DFT results

Task: estimate the HSE06 hybrid DFT result for a neutral Bi vacancy (VBi) in monoclinic Sr2Bi2O5 (P2_1/c, No. 14) (vs. pure elements, 36 atoms/cell) (remark: doubtful: it includes the strain energy of another functional's geometry).
Answer: E_form 4.91 eV

Q: What does BEEF-vdW give for a neutral H interstitial in Sn3PS4F3 (R3) (33-atom cell, from the pure elements) (remark: doubtful: it includes the strain energy of another functional's geometry)?
A: The E_form is 1.18 eV.

Task: estimate the DFT-LDA result for neutral antisite Sb on the Bi sublattice (SbBi) (site 1 of 3) in monoclinic Bi3SbSe3Te3 (Cm, No. 8) (vs. pure elements, 30 atoms/cell) (remark: doubtful: it includes the strain energy of another functional's geometry).
Answer: E_form 0.25 eV

Q: What does PET-MAD-S 1.6 (machine-learned potential) give for a neutral Sn interstitial in Sn4Bi2P (R-3m) (28-atom cell, from the pure elements)?
A: The E_form is 1.16 eV.

Q: What does DFT (PBEsol) give for neutral antisite Ca on the Li sublattice (CaLi) in tetragonal LiCaAs (P4/nmm, No. 129) (vs. pure elements, 24 atoms/cell)?
A: The E_form is 1.40 eV.

Task: estimate the vdW-DF-cx result for a neutral H interstitial defect (H_i) in tetragonal Ca2PdIn (P4/mmm, No. 123) (vs. pure elements, 32 atoms/cell) (remark: doubtful: it includes the strain energy of another functional's geometry).
Answer: E_form -0.50 eV

Task: estimate the PET-OMat-S (machine-learned potential) result for a neutral Ag vacancy (next to 10 Ag and 2 Cr) in CrAg7 (Fm-3m) (32-atom cell, Cr-rich).
Answer: E_form 1.01 eV

Task: estimate the vdW-DF-C09 result for a neutral Si vacancy (VSi) (site 8 of 10) in monoclinic ordered Ge0.5Si6.5C (Cm, No. 8) (vs. pure elements, 32 atoms/cell) (remark: doubtful: it includes the strain energy of another functional's geometry).
Answer: E_form 1.73 eV

Task: estimate the r2SCAN meta-GGA result for a neutral Se vacancy (VSe) (next to 2 Cu and 2 Rh) in monoclinic Cu2RhSe4 (P2/m, No. 10) (vs. pure elements, 28 atoms/cell).
Answer: E_form 1.87 eV

Q: What does MACE-MPA-0 (machine-learned potential) give for a neutral Zn-on-Y antisite in Mg3Y3AgZn2 (P31m) (27-atom cell, from the pure elements)?
A: The E_form is 1.43 eV.

Task: estimate the DFT (PBEsol) result for neutral antisite In on the Ag sublattice (InAg) (site 3 of 10) in monoclinic Ag10In3SnSb2 (Pm, No. 6) (vs. pure elements, 32 atoms/cell).
Answer: E_form 0.35 eV

Task: estimate the HSE06 hybrid DFT result for a neutral Ni vacancy in SrNi2As2O8 (R-3) (52-atom cell, from the pure elements) (remark: doubtful: it includes the strain energy of another functional's geometry).
Answer: E_form 6.86 eV

Task: estimate the r2SCAN meta-GGA result for a neutral Fe vacancy (VFe) in orthorhombic FePt2Ni5 (Cmmm, No. 65) (vs. pure elements, 32 atoms/cell) (remark: doubtful: it includes the strain energy of another functional's geometry).
Answer: E_form 1.78 eV

Task: estimate the MACE-MPA-0 (machine-learned potential) result for neutral antisite As on the P sublattice (AsP) in tetragonal ordered ScP0.5As0.5 (P4/mmm, No. 123) (vs. pure elements, 32 atoms/cell).
Answer: E_form 0.21 eV

Task: estimate the r2SCAN+D3(BJ)-ATM result for neutral antisite Si on the Mg sublattice (SiMg) (8-fold site) in tetragonal Sr2Mg5Si3 (P4mm, No. 99) (vs. pure elements, 30 atoms/cell) (remark: doubtful: it includes the strain energy of another functional's geometry).
Answer: E_form 0.58 eV

Task: estimate the vdW-DF3-opt2 result for a neutral Ag vacancy (VAg) (site 1 of 4) in tetragonal Ag3Cu (P4/mmm, No. 123) (Cu-rich limit, 32-atom supercell) (remark: doubtful: it includes the strain energy of another functional's geometry).
Answer: E_form 1.26 eV

Task: estimate the BEEF-vdW result for a neutral B vacancy (VB) in hexagonal ScRh3B2 (P6/mmm, No. 191) (vs. pure elements, 36 atoms/cell) (remark: doubtful: it includes the strain energy of another functional's geometry).
Answer: E_form 0.25 eV

Task: estimate the SOGGA result for a neutral Pt vacancy (VPt) (next to 4 Hf and 8 Pt) in tetragonal ScHfPt6 (P4/mmm, No. 123) (vs. pure elements, 32 atoms/cell) (remark: doubtful: it includes the strain energy of another functional's geometry).
Answer: E_form 2.72 eV

Q: What does DFT (PBEsol) give for a neutral Pd vacancy (site 3 of 3) in Sc6Pd5In (C2/m) (24-atom cell, from the pure elements)?
A: The E_form is 2.27 eV.

Task: estimate the MS-PBEl result for a neutral Hf vacancy (VHf) in tetragonal Y2HfN3 (I4/mmm, No. 139) (vs. pure elements, 30 atoms/cell) (remark: doubtful: it includes the strain energy of another functional's geometry).
Answer: E_form 2.81 eV

Q: What does HSE06 hybrid DFT give for neutral antisite Pd on the Hf sublattice (PdHf) in trigonal HfPdNiAl (P-3m1, No. 164) (vs. pure elements, 32 atoms/cell) (remark: doubtful: it includes the strain energy of another functional's geometry)?
A: The E_form is 1.88 eV.

Q: What does PET-OMat-S (machine-learned potential) give for a neutral Ge vacancy (VGe) (next to 1 Si and 3 Sn) in triclinic ordered Sn0.2Ge0.6Si0.2 (P1, No. 1) (vs. pure elements, 30 atoms/cell)?
A: The E_form is 1.06 eV.

Task: estimate the r2SCAN meta-GGA result for a neutral H interstitial defect (H_i) in tetragonal CaLa6Te8 (I4/mmm, No. 139) (vs. pure elements, 30 atoms/cell).
Answer: E_form -0.01 eV

Task: estimate the PET-OMat-S (machine-learned potential) result for a neutral Pt vacancy (Vac_Pt) (site 1 of 2) in monoclinic MoVPt2Se8 (P2, No. 3) (vs. pure elements, 24 atoms/cell) (remark: doubtful: it includes the strain energy of another functional's geometry).
Answer: E_form 1.99 eV